Simulation summary

Calculations on HfCoGa (space group P-62m) with r2SCAN+DMFT at 600 K with a fixed double counting yield a resistivity's change with a tenth of the assumed scattering rate of 81 %. With r2SCAN+DMFT at 600 K with a fixed double counting, we obtain for MnCu3 (space group Pm-3m) a resistivity's change with a tenth of the assumed scattering rate of 13 %, a paramagnet's power factor at 600 K by DMFT of 21.2 μW/(cm K²) and a paramagnet's electronic thermal conductivity at 600 K by DMFT of 17.2 W/(m K). With r2SCAN+DMFT at 600 K with no U on the anions and a fixed double counting, we obtain for FeCoP (space group Pnma) (double counting: fixed, bands: r2scan, kelvin: 600) a resistivity's change with a tenth of the assumed scattering rate of 6 % and a paramagnet's electronic thermal conductivity at 600 K by DMFT of 6.8 W/(m K). With r2SCAN+DMFT at 600 K with a fixed double counting, we obtain for FeCoB2 (space group P21/m) (double counting: fixed, bands: r2scan, kelvin: 600) a resistivity's change with a tenth of the assumed scattering rate of 49 %.